Calculated properties

According to GGA-PBEsol, YIr2Sn (I4/mmm) has an elastic constant C13 of 132.8 GPa, an elastic constant C33 of 277.6 GPa, an elastic constant C44 of 80.08 GPa, a Poisson's ratio (Hill average) of 0.311, a longitudinal speed of sound in a polycrystal of 4.497 km/s and a transverse speed of sound in a polycrystal of 2.354 km/s.
According to GGA-PBEsol, MgZn7S6Se2 (P3m1) has an elastic constant C13 of 43.28 GPa, an elastic constant C33 of 132.1 GPa, an elastic constant C44 of 24.31 GPa, a Poisson's ratio (Hill average) of 0.318, a longitudinal speed of sound in a polycrystal of 5.118 km/s and a transverse speed of sound in a polycrystal of 2.644 km/s.
At the GGA-PBEsol level, Ca4O9Ta2 (P6_3/m) shows an elastic constant C13 of 59.44 GPa, an elastic constant C33 of 131.1 GPa, an elastic constant C44 of 44.38 GPa, a Poisson's ratio (Hill average) of 0.295, a longitudinal speed of sound in a polycrystal of 5.686 km/s and a transverse speed of sound in a polycrystal of 3.065 km/s.
According to GGA-PBEsol, FeAlH6 (R-3) has an elastic constant C13 of 32.69 GPa, an elastic constant C33 of 112.6 GPa, an elastic constant C44 of 22.46 GPa, a largest spin moment on one atom of 0.878 μB, a Poisson's ratio (Hill average) of 0.282 and a longitudinal speed of sound in a polycrystal of 5.653 km/s.
At the GGA-PBEsol level, Co6SiGe2 (P-62m) shows an elastic constant C13 of 136.0 GPa, an elastic constant C33 of 250.0 GPa, an elastic constant C44 of 96.86 GPa, a largest spin moment on one atom of 0.925 μB, a Poisson's ratio (Hill average) of 0.324 and a longitudinal speed of sound in a polycrystal of 5.964 km/s.
At the HSE level, AgInTaZn (P4mm) shows an elastic constant C13 of 91.94 GPa, an elastic constant C33 of 143.8 GPa, an elastic constant C44 of 63.55 GPa, a Poisson's ratio (Hill average) of 0.313, a longitudinal speed of sound in a polycrystal of 4.099 km/s and a transverse speed of sound in a polycrystal of 2.139 km/s.
At the GGA-PBEsol level, MgHgZn2S4 (P-4m2) shows an elastic constant C13 of 58.88 GPa, an elastic constant C33 of 88.81 GPa, an elastic constant C44 of 32.88 GPa, a Poisson's ratio (Hill average) of 0.344, a longitudinal speed of sound in a polycrystal of 4.612 km/s and a transverse speed of sound in a polycrystal of 2.248 km/s.
At the GGA-PBEsol level, CdHgTe4Zn2 (P-4m2) shows an elastic constant C13 of 38.20 GPa, an elastic constant C33 of 60.79 GPa, an elastic constant C44 of 24.76 GPa, a Poisson's ratio (Hill average) of 0.325, a longitudinal speed of sound in a polycrystal of 3.306 km/s and a transverse speed of sound in a polycrystal of 1.684 km/s.
At the BEEF-vdW level, La2O4Zn (I4/mmm) shows an elastic constant C13 of 51.16 GPa, an elastic constant C33 of 192.4 GPa, an elastic constant C44 of 35.85 GPa, a Poisson's ratio (Hill average) of 0.309, a longitudinal speed of sound in a polycrystal of 5.419 km/s and a transverse speed of sound in a polycrystal of 2.848 km/s.
According to GGA-PBEsol, Zr4FePd (P4/mmm) has an elastic constant C13 of 115.2 GPa, an elastic constant C33 of 160.3 GPa, an elastic constant C44 of 46.34 GPa, a largest spin moment on one atom of 0.545 μB, a Poisson's ratio (Hill average) of 0.359 and a longitudinal speed of sound in a polycrystal of 4.816 km/s.
At the GGA-PBEsol level, CdGa4P4Se (R3m) shows an elastic constant C13 of 40.60 GPa, an elastic constant C33 of 161.6 GPa, an elastic constant C44 of 33.80 GPa, a Poisson's ratio (Hill average) of 0.272, a longitudinal speed of sound in a polycrystal of 5.351 km/s and a transverse speed of sound in a polycrystal of 2.996 km/s.
At the GGA-PBEsol level, Ba2V2Se2OF2 (I4/mmm) (remark: not the ground state; doubtful: it relaxed to a cell whose proportions differ from the given one's by over 8%) shows an elastic constant C13 of 52.50 GPa, an elastic constant C33 of 98.27 GPa, an elastic constant C44 of 49.81 GPa, a largest spin moment on one atom of 0.904 μB, a Poisson's ratio (Hill average) of 0.255 and a longitudinal speed of sound in a polycrystal of 4.838 km/s.
At the HSE level, HgMoRu (I4mm) shows an elastic constant C13 of 121.7 GPa, an elastic constant C33 of 208.2 GPa, an elastic constant C44 of 74.54 GPa, a Poisson's ratio (Hill average) of 0.286, a longitudinal speed of sound in a polycrystal of 4.492 km/s and a transverse speed of sound in a polycrystal of 2.458 km/s.
At the r²SCAN level, Al2S2Te (I4_1md) shows an elastic constant C13 of 16.52 GPa, an elastic constant C33 of 57.34 GPa, an elastic constant C44 of 24.93 GPa, a Poisson's ratio (Hill average) of 0.205, a longitudinal speed of sound in a polycrystal of 4.435 km/s and a transverse speed of sound in a polycrystal of 2.701 km/s.
According to HISS, Cl6GeLi2Pb (R3) has an elastic constant C13 of 5.20 GPa, an elastic constant C33 of 19.40 GPa, an elastic constant C44 of 5.48 GPa, a Poisson's ratio (Hill average) of 0.290, a longitudinal speed of sound in a polycrystal of 2.556 km/s and a transverse speed of sound in a polycrystal of 1.391 km/s.
At the GGA-PBEsol level, Cd2MgS6Zn3 (P3m1) shows an elastic constant C13 of 45.85 GPa, an elastic constant C33 of 122.5 GPa, an elastic constant C44 of 19.57 GPa, a Poisson's ratio (Hill average) of 0.344, a longitudinal speed of sound in a polycrystal of 4.889 km/s and a transverse speed of sound in a polycrystal of 2.387 km/s.
At the GGA-PBEsol level, InYZr (I4mm) shows an elastic constant C13 of 71.94 GPa, an elastic constant C33 of 96.62 GPa, an elastic constant C44 of 72.58 GPa, a Drude plasma energy (mean over directions) of 3.710 eV, a Drude plasma energy (in the basal plane) of 4.132 eV and a Drude plasma energy (along c) of 2.676 eV.
At the GGA-PBEsol level, Ba3O9PbTa2 (P-3m1) shows an elastic constant C13 of 71.68 GPa, an elastic constant C33 of 125.9 GPa, an elastic constant C44 of 41.15 GPa, a Poisson's ratio (Hill average) of 0.301, a longitudinal speed of sound in a polycrystal of 4.570 km/s and a transverse speed of sound in a polycrystal of 2.438 km/s.
At the r²SCAN level, Al5In2Sb7 (R3m) shows an elastic constant C13 of 27.02 GPa, an elastic constant C33 of 103.0 GPa, an elastic constant C44 of 25.56 GPa, a Poisson's ratio (Hill average) of 0.264, a Vickers hardness (empirical estimate) of 4.397 GPa and a longitudinal speed of sound in a polycrystal of 4.417 km/s.
At the GGA-PBEsol level, BBa2HN2 (R-3m) shows an elastic constant C13 of 23.45 GPa, an elastic constant C33 of 31.50 GPa, an elastic constant C44 of 6.34 GPa, a Poisson's ratio (Hill average) of 0.365, a longitudinal speed of sound in a polycrystal of 3.377 km/s and a transverse speed of sound in a polycrystal of 1.559 km/s.
According to HSE, C2O6RbSc (R-3) has an elastic constant C13 of 32.26 GPa, an elastic constant C33 of 36.93 GPa, an elastic constant C44 of 13.97 GPa, a Poisson's ratio (Hill average) of 0.281, a longitudinal speed of sound in a polycrystal of 5.078 km/s and a transverse speed of sound in a polycrystal of 2.802 km/s.
At the HSE level, LuScSe2 (P4/mmm) shows an elastic constant C13 of 28.54 GPa, an elastic constant C33 of 208.5 GPa, an elastic constant C44 of 16.09 GPa, a Poisson's ratio (Hill average) of 0.329, a longitudinal speed of sound in a polycrystal of 4.287 km/s and a transverse speed of sound in a polycrystal of 2.164 km/s.
According to GGA-PBEsol, FrLuTe2 (P6_3/mmc) has an elastic constant C13 of 19.82 GPa, an elastic constant C33 of 61.85 GPa, an elastic constant C44 of 20.30 GPa, a Poisson's ratio (Hill average) of 0.256, a longitudinal speed of sound in a polycrystal of 2.731 km/s and a transverse speed of sound in a polycrystal of 1.564 km/s.
At the GGA-PBEsol level, Ag2Cu2S4Ti (I-42m) shows an elastic constant C13 of 57.97 GPa, an elastic constant C33 of 106.6 GPa, an elastic constant C44 of 21.64 GPa, a Poisson's ratio (Hill average) of 0.337, a longitudinal speed of sound in a polycrystal of 4.658 km/s and a transverse speed of sound in a polycrystal of 2.311 km/s.
According to HSE, CdGa2Hf (P4/mmm) has an elastic constant C13 of 63.14 GPa, an elastic constant C33 of 187.4 GPa, an elastic constant C44 of 43.09 GPa, a Poisson's ratio (Hill average) of 0.281, a longitudinal speed of sound in a polycrystal of 4.145 km/s and a transverse speed of sound in a polycrystal of 2.287 km/s.
According to GGA-PBEsol, LaPd2Al (R-3m) has an elastic constant C13 of 68.18 GPa, an elastic constant C33 of 115.4 GPa, an elastic constant C44 of 26.66 GPa, a Drude plasma energy (mean over directions) of 5.097 eV, a Drude plasma energy (in the basal plane) of 5.736 eV and a Drude plasma energy (along c) of 3.485 eV.
According to r²SCAN, AgO2Sr (P4/mmm) has an elastic constant C13 of 28.85 GPa, an elastic constant C33 of 141.2 GPa, an elastic constant C44 of 27.20 GPa, a Poisson's ratio (Hill average) of 0.287, a longitudinal speed of sound in a polycrystal of 5.247 km/s and a transverse speed of sound in a polycrystal of 2.866 km/s.
According to HISS, FrRbAg2Te2 (P-3m1) has an elastic constant C13 of 9.91 GPa, an elastic constant C33 of 29.46 GPa, an elastic constant C44 of 11.06 GPa, a Poisson's ratio (Hill average) of 0.253, a longitudinal speed of sound in a polycrystal of 2.743 km/s and a transverse speed of sound in a polycrystal of 1.577 km/s.
At the BEEF-vdW level, NaAlTe2 (P-3m1) shows an elastic constant C13 of 16.69 GPa, an elastic constant C33 of 59.12 GPa, an elastic constant C44 of 16.69 GPa, a Poisson's ratio (Hill average) of 0.266, a longitudinal speed of sound in a polycrystal of 3.707 km/s and a transverse speed of sound in a polycrystal of 2.094 km/s.
At the GGA-PBEsol level, ZrAgIn2 (P4/mmm) shows an elastic constant C13 of 76.02 GPa, an elastic constant C33 of 155.1 GPa, an elastic constant C44 of 61.04 GPa, a Poisson's ratio (Hill average) of 0.285, a longitudinal speed of sound in a polycrystal of 4.375 km/s and a transverse speed of sound in a polycrystal of 2.398 km/s.
At the BLYP level, IO6RhSr (P312) shows an elastic constant C13 of 43.57 GPa, an elastic constant C33 of 90.70 GPa, an elastic constant C44 of 35.21 GPa, a Poisson's ratio (Hill average) of 0.283, a longitudinal speed of sound in a polycrystal of 5.164 km/s and a transverse speed of sound in a polycrystal of 2.839 km/s.
According to HSE, CrRh (P4/mmm) has an elastic constant C13 of 183.5 GPa, an elastic constant C33 of 516.0 GPa, an elastic constant C44 of 194.4 GPa, a Poisson's ratio (Hill average) of 0.253, a longitudinal speed of sound in a polycrystal of 7.183 km/s and a transverse speed of sound in a polycrystal of 4.132 km/s.